## barium tin hydride (Ba$_3$SnH$_2$) (Cmcm, #63), gap: G0W0, wavelength: 1064, thickness: 500
derived from G₀W₀@r2SCAN results
calculated G0W0 band gap: 0.56 eV

## TiSnO4 (Cmmm)
derived from G₀W₀@r2SCAN results
calculated G0W0 band gap: 3.66 eV

## barium niobium telluride (BaNb$_2$Te$_4$) (Pmm2, #25)
derived from G₀W₀@r2SCAN results
calculated G0W0 band gap: 0.49 eV

## sodium tantalum telluride (NaTaTe$_2$) (P6$_3$/mmc, #194)
derived from G₀W₀@r2SCAN results
calculated G0W0 band gap: 0.79 eV